ScNiZnAl (space group F-43m) by DFT (PBEsol) => ρ(300 K) 24.5 μΩ cm
LiYSbAs (space group P4/nmm) by DFT (PBEsol) => ρ(300 K) 18.2 μΩ cm